Computed values

compound  space group  functional  result
TaNb6Ir  Pm-3  r²SCAN  plasma frequency ω_p 3.42 eV; rms Fermi velocity ⟨v_F²⟩^(1/2) 2.67 ×10⁵ m/s; figure of merit ρ_0λ 12.7 ×10⁻¹⁶ Ω m²
Ca₆Pd₂Ga  Immm  r²SCAN  plasma frequency ω_p 2.43 eV; rms Fermi velocity ⟨v_F²⟩^(1/2) 3.34 ×10⁵ m/s; figure of merit ρ_0λ 31.3 ×10⁻¹⁶ Ω m²; minimum plasma energy ħω_p 1.81 eV; max. plasma freq. 3.10 eV; product of bulk resistivity and mean free path (ρ_0λ) along the optimal axis 21.7 ×10⁻¹⁶ Ω m²
SrNi₅B₂  Immm  r²SCAN  plasma frequency ω_p 3.73 eV; rms Fermi velocity ⟨v_F²⟩^(1/2) 4.20 ×10⁵ m/s; figure of merit ρ_0λ 16.3 ×10⁻¹⁶ Ω m²; minimum plasma energy ħω_p 2.86 eV; max. plasma freq. 4.42 eV; product of bulk resistivity and mean free path (ρ_0λ) along the optimal axis 12.3 ×10⁻¹⁶ Ω m²
TiGa₃  Pm-3m  r²SCAN  plasma frequency ω_p 6.80 eV; rms Fermi velocity ⟨v_F²⟩^(1/2) 7.37 ×10⁵ m/s; figure of merit ρ_0λ 8.45 ×10⁻¹⁶ Ω m²